harmonic transition-state theory on rev-vdW-DF2 predicts that the reaction SiH2N(CH3)2* → SiHN(CH3)2* + H* on Ni-terminated δ-Ni2Si(100) (axes b < a < c) (remark: this method missed its lab check on barriers) has a log10 of the forward rate constant in s⁻¹ at 200 °C of 11.1, a log10 of the forward rate constant in s⁻¹ at 300 °C of 11.5, a log10 of the forward rate constant in s⁻¹ at 400 °C of 11.9 and a log10(k_rev/s⁻¹) at 300 °C, per site at unit coverages of 13.0.
ωB97M-V//ωB97X-D3(BJ) predicts that gaseous Hf(OEt) (name: ethoxohafnium) has a GS spin multiplicity of 2.
DFT-HSE06 predicts that intralayer Li interstitial in free-standing monolayer 2H-MoSe2 has a preferred charge state when the Fermi level lies at the middle of the band gap of 0.00 e, an upper limit of the stable charge-state range of 0.00 e and a lowest stable charge state of -1 e.
r²SCAN+rVV10 predicts that H2 adsorbed on a full inhibitor layer of benzotriazole (bound by benzotriazole + OH* → C6H4N3* + H2O; 3.6 per nm²) on a-Al2O3 with an OH site density of 7.2 sites/nm² (slab cell with a surface area of 1.11 nm²) (remark: this method missed its lab check on layers' densities and losses; includes a surface proton's move; one patch of a glass that a learned potential made; the slab has a lower form) has a molecular E_ads, negative for exothermic adsorption of -0.18 eV.
DFT-HSE06 predicts that C on the O site (CO) in Dy2O3 (space group #206) has a nearest-neighbour C–O distance, charge state +4 of 1.30 Å, a displacement of C from the lattice site in charge state +4 of 2.23 Å, a nearest-neighbour C–O distance, charge state +3 of 1.40 Å, a displacement of C from the lattice site in charge state +3 of 2.18 Å, a nearest-neighbour C–O distance, charge state +2 of 1.33 Å and a displacement of C from the lattice site in charge state +2 of 1.24 Å.
DD-RSH-CAM gives Rh on the Ga site (RhGa) in CuAu-ordered Ga0.5Al0.5As (alloy with ordered site occupancies) a zero-phonon line for electron capture in charge state 0 of 1.29 eV, a d_FC (electron capture, initial charge state 0) of 0.17 eV, a mean phonon energy of the q → q − 1 electron-capture transition with q = 0 of 30 meV, a Huang–Rhys factor (lower bound) for electron capture in the 0 charge state of 5.7, a classical activation energy for non-radiative electron capture by a centre of charge 0 of 1.85 eV and a luminescence peak if a centre of charge 0 captures an electron radiatively of 1.12 eV.
RPBE//PBE0-D3(BJ) gives the gas-phase reaction SiH3N(C(CH3)(NCH3))(CH3) → CH3NC(CH3)NCH2 + SiH4 (remark: not checked against measurements) a molar enthalpy of reaction at 298 K of 126.9 kJ mol⁻¹.
r²SCAN-D4//ωB97X-D3(BJ) gives bond scission in a free Rh(O2CH)3 molecule to form Rh(O2CH)2 and O2CH (remark: not checked against measurements) a bond dissociation energy D_0 of 3.08 eV.